With RPBE//rev-vdW-DF2, we obtain for the loss of one H atom from adsorbed C2H5 to the Ru(10-15) surface, leaving C2H4* and H* (remark: not checked against measurements) a ΔE of reaction with adsorbates at infinite separation of -0.48 eV.
Calculations on Na(Zr) in polar orthorhombic ZrO2 with r²SCAN with HSE06 band edges (remark: a further charge may be stable) yield a highest stable charge q of 0.00 e and a q_min (lowest stable charge state) of -3 e.
Calculations on an O vacancy near the interface of amorphous Al2O3 on amorphous InGa3Zn2O8 (4.9 Å into the amorphous InGa3Zn2O8 from interface 1, at a site bonded to 1 Ga + 1 In + 1 Zn) with HISS (remark: one site in one model; the glass itself may hold the carrier; a lower structure may be missing; the same calculation in HSE06 missed its lab check) yield a trap energy E_T − E_V for the +2/0 transition, with respect to the a-InGa3Zn2O8 valence band of 3.31 eV.
With r²SCAN, we obtain for monoclinic (P21/c) Hf0.5Zr0.5O2 with Al on 3.12% of the cation sites, Sc on 3.12% of the cation sites and compensating vacancies on 1.56% of the O sites (stress-free, one quasi-random Hf15Zr15AlScO63 cell) (remark: not checked against measurements) a one third of the trace of the optical dielectric tensor of 4.64.
With r²SCAN, we obtain for an In atom (neighbours O at 2.06, 2.11, 2.17, 2.20 and 2.29 Å; nearest metal In at 3.18 Å) in amorphous oxide with a metal composition of In:Ga:Zn = 4:2:3 (defect-free, quenched sample 5) (remark: not checked against measurements; a learned potential made the glass) an initial-state In 1s binding energy relative to the average for indium in the defect-free film of 0.18 eV.
With rev-vdW-DF2, we obtain for NH3 adsorbed on Mo(111) (remark: this method missed its lab check on binding energies) a ΔG of adsorption at 200 °C and a pressure of 10 Pa, harmonic adsorbate model of 0.00 eV, a ΔG of adsorption at 300 °C and a pressure of 10 Pa, harmonic adsorbate model of 0.21 eV and a ΔG of adsorption at 400 °C and a pressure of 10 Pa, harmonic adsorbate model of 0.42 eV.
Calculations on Ta(i) in trigonal YOF with r²SCAN yield a Bader charge of the Ta atom in charge state +5 of 2.89 e, a Bader charge of the Ta atom in charge state +3 of 2.11 e, a Bader charge of the Ta atom in charge state +2 of 1.76 e and a Bader charge of the Ta atom in charge state +1 of 1.42 e.
With PBEsol ΔSCF on r²SCAN geometries, we obtain for Cd(Al) in AlN (charge -1, atom: N with 3 Al at 1.83 to 1.84 Å and 1 Cd at 2.17 Å, 2.2 Å from the defect) (remark: such values missed their lab check) a change in nitrogen 1s binding energy from its perfect-crystal value of -1.10 eV.